Calculated properties

formula  symmetry  theory  result
strontium iridium phosphide SrIr2P2  P3_221  r²SCAN  bulk modulus 143 GPa
Sc-Pd-Au compound Sc3Pd2Au2  C2/m  r²SCAN  plasma frequency ωp 3.28 eV; root mean square (RMS) electron velocity on the Fermi surface 3.24 ×10⁵ m/s; figure of merit ρ0λ 17.6 ×10⁻¹⁶ Ω m²; minimum unscreened plasma frequency 2.94 eV; ωp,max 3.65 eV; resistivity × MFP along the best axis 15.2 ×10⁻¹⁶ Ω m²
calcium magnesium germanide CaMg2Ge  P4/nmm  r²SCAN  wavelength at the reflectance minimum 680 nm; R at the reflectance dip 41 %
barium copper oxide Ba2Cu3O5  Immm  r²SCAN  bulk modulus 112 GPa
AmZnSbO  P4/nmm  r²SCAN  americium 6d density of states at the Fermi energy per eV per americium atom 0.092; americium 5f density of states at the Fermi energy per eV per americium atom 1.57; zinc 3d density of states at the Fermi energy per eV per zinc atom 0.012; antimony 5s density of states at the Fermi energy per eV per antimony atom 0.011; antimony 5p density of states at the Fermi energy per eV per antimony atom 0.45; oxygen 2p density of states at the Fermi energy per eV per oxygen atom 0.17
La3Al4Sn2  C2/m  r²SCAN  average Bader volume of La 25.2 Å^3; average Bader volume of Al 19.2 Å^3; average Bader volume of Sn 38.5 Å^3
silver neptunium bromide AgNpBr4  P2/m  r2SCAN+rVV10  Ag–Br nearest-neighbor distance 2.86 Å; Np–Br nearest-neighbor distance 2.87 Å
NH6PO4  I-42d  r²SCAN  effective hole mass parallel to the ab plane 9.4 m_e; hole effective mass along the c axis 23 m_e
LiNpI6  P-31m  r2SCAN+rVV10  calculated direct band gap 0.30 eV; calculated energy gap including spin-orbit interaction 0.31 eV
V-Fe-Pt compound VFe2Pt2  C2/m  r²SCAN  net magnetic moment μ 0.90 μB per atom
La-Pt-Ag compound La3PtAg  C2/m  r²SCAN  ρλ along the worst axis 40.2 ×10⁻¹⁶ Ω m²; degree of spin polarization of the current 5 %
La-Au-Ga compound La6AuGa  I4/mmm  r²SCAN  V/N 30.9 Å³/atom
zirconium selenide Zr3Se4  Cmmm  r²SCAN  width of the hyperbolic frequency range 0.00 eV; mean interband ε″ (800–2500 nm) 22
gamma-PbGe4O9  -  r²SCAN  electron DOS mass mde 4.7 m_e; conduction band effective density of states Nc at 300 K 2.6e+20 per cm³; energy offset of the second conduction band from the first 1.16 eV; hole effective mass 4.6 m_e; hole DOS effective mass 8.3 m_e; effective valence band density of states (300 K) 6e+20 per cm³
Ba-Rh-Cu compound BaRhCu2  R3m  r²SCAN  wavelength at the reflectance minimum 690 nm; R at the reflectance dip 48 %
Ca-Rh-Zn-Al compound Ca2Rh2ZnAl  Ibam  r²SCAN  average Bader volume of Ca 14.9 Å^3; average Bader volume of Rh 33.7 Å^3; average Bader volume of Zn 15.2 Å^3; average Bader volume of Al 7.7 Å^3
Tl3ScP2O8  P-3m1  r²SCAN  conduction-band effective mass parallel to the ab plane 0.63 m_e; effective electron mass in the c direction 0.72 m_e
copper nickel selenide Cu2Ni3Se8  C2/m  r²SCAN  average Bader volume of Cu 13.0 Å^3; average Bader volume of Ni 10.6 Å^3; average Bader volume of Se 22.9 Å^3
bismuth oxide Bi13O20  I23  r²SCAN  total spin magnetic moment with spin-orbit coupling 1.00 μB per formula unit
SrLa3Ru  Pm-3m  r²SCAN  ħω_p (intraband, unscreened) 2.91 eV; energy of the lowest plasmon mode 9.52 eV; solar-weighted absorptance of an optically thick sample 42 %; visible light transmission (VLT) through a 10 nm film 27 %; mean interband ε″ (800–2500 nm) 36
MgHfPd4Zn2  P4/mmm  r²SCAN  mean Bader charge on magnesium atoms 1.60 e; mean Bader charge on hafnium atoms 1.78 e; mean Bader charge on palladium atoms -0.97 e; mean Bader charge on zinc atoms 0.25 e
Pd-Pt-Ag compound PdPt2Ag6  C2/m  r²SCAN  density of states at the Fermi energy including spin-orbit interaction 0.34 per eV per atom
Sc2GeSe4  Fd-3m  r2SCAN+rVV10 shifted to the HSE06 gap  zero-frequency electronic refractive index 3.47; ion-clamped dielectric constant 12.0; n(589 nm) 2.90; energy at which direct absorption first reaches 1 per micrometre 1.29 eV; calculated blueshift of the absorption onset from the bandgap 0.04 eV; energy at which direct absorption first reaches 10 per micrometre 1.30 eV
ZnCa2AsP  Cmc2_1  r2SCAN with spin–orbit coupling  r2SCAN Eg w/ SOC 1.18 eV